triclinic AgZn₄Ga₂ [P1]
functional: r²SCAN
DOS(EF): 0.26 per eV per atom